Formula & Symmetry & System & Functional & Result \\
\hline
LiYFeH$_6$ & F$\bar{4}$3m, cubic & temperature: 300 & DFT (r2SCAN) & κ$_L$,c(300 K) from DFT (r2SCAN) + phonon BTE 4.15 W m⁻¹ K⁻¹ \\
HfTeS & C2/m & temperature: 600, bands: hse06, doping: 20 & Boltzmann transport at a constant relaxation time (r2SCAN's bands fitted to HSE06's, with spin-orbit coupling) & S (p-type, 10²⁰ cm⁻³, 600 K, constant τ) 37 μV/K; hole conductivity effective mass m*$_c$ (p = 10²⁰ cm⁻³, T = 600 K) 0.38 m_e; p-type Fermi surface complexity factor N$_v$*K* at 10²⁰ cm⁻³ and 600 K 2.7 \\
CdS$_2$ & P6$_3$/mmc, hexagonal & - & r2SCAN+D4 & magnetization M 0.00 μB/atom \\
NbRuSi & P-62m & - & DFT (r2SCAN) & shear modulus G 111 GPa; elastic modulus 289 GPa \\
Mn$_3$Fe & Pm$\bar{3}$n, cubic & - & DFT (r2SCAN) & calculated band gap E$_g$ 0.00 eV \\
Ba$_3$TiO$_5$ & P4/ncc, tetragonal & temperature: 300 & Boltzmann equation in PET-MAD, on a structure that the potential relaxed and DFT didn't & directionally averaged lattice contribution to the thermal conductivity at 300 K (MLFF + BTE) 1.31 W m⁻¹ K⁻¹; largest principal value of the lattice thermal conductivity tensor at 300 K (machine learning interatomic potential, phonon BTE) 1.36 W m⁻¹ K⁻¹; lattice contribution to the thermal conductivity at 300 K, minimized over direction (Boltzmann equation, ML interatomic potential) 1.28 W m⁻¹ K⁻¹; κ$_L$,max/κ$_L$,min at 300 K (MLIP, BTE) 1.06; orientation-averaged phonon thermal conductivity at 300 K excluding phonon-isotope scattering (BTE with MLIP force constants) 1.31 W m⁻¹ K⁻¹; phonon ⟨Γ/ω⟩ at 300 K (MLIP, BTE) 5.43 % \\
BiTh$_2$Te$_3$ & P$\bar{4}$m2, tetragonal & - & r2SCAN+rVV10 & ρ 9.43 g/cm³; energy above the lowest-energy combination of other phases 108 meV/atom; cohesive energy E$_c$ 4.90 eV/atom; DOS(E$_F$) 0.51 per eV per atom \\
Ta7Re4B4 & Immm & - & DFT (r2SCAN) & shear modulus G 192 GPa; elastic modulus 475 GPa \\
CuIrO$_2$ & R$\bar{3}$m, rhombohedral & temperature: 300 & r2SCAN+U & largest eigenvalue of κ$_{lat}$ (r2SCAN+U, phonon BTE, T = 300 K) 75.63 W m⁻¹ K⁻¹; directionally averaged isotopically pure lattice thermal conductivity κ$_{lat}$ at 300 K from the Boltzmann transport equation with r²SCAN+U 69.74 W m⁻¹ K⁻¹; relative weight of four-phonon processes in the scattering of heat-conducting phonons at 300 K (r2SCAN+U Boltzmann transport) 18.6 %; mean free path at which the normalized cumulative κ$_{ph}$ reaches 0.5 at 300 K in r²SCAN+U BTE calculations 108.8 nm; κ$_L$ along a at 300 K (BTE, r2SCAN+U) 75.63 W m⁻¹ K⁻¹; lattice thermal conductivity along the b axis at 300 K (BTE, r2SCAN+U) 75.63 W m⁻¹ K⁻¹ \\
copper(I) perrhenate (CuReO$_4$) & I$\bar{4}$, tetragonal & - & r2SCAN+U & shear modulus G 2 GPa; elastic modulus 5 GPa \\
ordered Mg$_{0.5}$Hg$_{0.5}$Sb & P2$_1$/c, monoclinic & - & r2SCAN+rVV10 & atomic volume 28.5 Å^3/atom \\
Zn$_7$CoTe$_8$ & P$\bar{4}$m2, tetragonal & - & r2SCAN+rVV10 & atomic volume 27.8 Å^3/atom \\